Calculations on Ta<sub>2</sub>WAl<sub>3</sub> (space group R-3m, rhombohedral) with rMS-RPBEl yield an electronic density of states near the Fermi level (within about 0.2 eV) of 0.620 states/eV per atom.
With DFT-PBEsol, we obtain for PtPd<sub>2</sub> (space group P-3m1, trigonal) (biaxial ε<sub>∥</sub> = +2%, (0001) plane) an electronic density of states near the Fermi level (within about 0.2 eV) of 1.919 states/eV per atom, an average v<sub>F</sub> of 3.076 10⁵ m/s, a ΔE vs. the undeformed cell of 11.92 meV per atom and an average of the two in-plane principal stresses (tension taken as positive) of 6.371 GPa.
Calculations on TiNiCo<sub>5</sub> (space group P4/mmm, tetragonal) (same cell size and shape as TiNiPt<sub>5</sub>) with AM05 (remark: doubtful) yield an electronic density of states near the Fermi level (within about 0.2 eV) of 1.733 states/eV per atom, a spin polarization ratio near the Fermi energy of -83.13 % and a maximum atom-resolved spin moment of 1.679 Bohr magnetons.
Calculations on CaPdAg<sub>4</sub> (space group F-43m, cubic) (biaxial ε<sub>∥</sub> = -1%, (111) plane) with DFT-r2SCAN yield an electronic density of states near the Fermi level (within about 0.2 eV) of 0.259 states/eV per atom, a ΔE vs. the undeformed cell of 1.764 meV per atom and an average of the two in-plane principal stresses (tension taken as positive) of -1.514 GPa.
Calculations on NbZr<sub>2</sub>TiN<sub>4</sub> (space group Pmm2, orthorhombic) with DFT-r2SCAN yield an electronic density of states near the Fermi level (within about 0.2 eV) of 0.360 states/eV per atom.
With DFT-r2SCAN, we obtain for InGaPSb (space group P3m1, trigonal) (biaxial ε<sub>∥</sub> = -2%, (0001) plane) an electronic density of states near the Fermi level (within about 0.2 eV) of 0.146 states/eV per atom, a ΔE vs. the undeformed cell of 8.259 meV per atom and an average of the two in-plane principal stresses (tension taken as positive) of -2.349 GPa.
Calculations on Cu<sub>4</sub>Ni (space group C2/m, monoclinic) (same cell size and shape as Cu<sub>4</sub>Al) with rev-vdW-DF2 yield an electronic density of states near the Fermi level (within about 0.2 eV) of 0.448 states/eV per atom.
Calculations on TaPd<sub>2</sub> (space group Immm, orthorhombic) ((100)-plane biaxial strain: -2.25%, cell clamped out of plane) with vdW-DF-cx yield an electronic density of states near the Fermi level (within about 0.2 eV) of 0.554 states/eV per atom, an average v<sub>F</sub> of 5.326 10⁵ m/s, a ΔE vs. the undeformed cell of 28.57 meV per atom and an average of the two in-plane principal stresses (tension taken as positive) of -13.92 GPa.
Calculations on Mg2Pd3Ga (space group P-3m1) (on the lattice of Mg2Pd3Sn) with LDA (VWN) yield an electronic density of states near the Fermi level (within about 0.2 eV) of 0.418 states/eV per atom.
With vdW-DF3-opt1, we obtain for Sc<sub>2</sub>AgGa<sub>3</sub> (space group Pmm2, orthorhombic) (at a pressure of 8 GPa) an electronic density of states near the Fermi level (within about 0.2 eV) of 0.550 states/eV per atom.
Calculations on ZrMoSe3Te (space group P3m1) (at 2 GPa) with rVV10 yield an electronic density of states near the Fermi level (within about 0.2 eV) of 0.497 states/eV per atom.
With rev-vdW-DF2, we obtain for MgScPt (space group Cmcm) (-4.5% biaxial strain in the (001) plane) an electronic density of states near the Fermi level (within about 0.2 eV) of 0.623 states/eV per atom, a ΔE vs. the undeformed cell of 42.97 meV per atom and an average of the two in-plane principal stresses (tension taken as positive) of -8.616 GPa.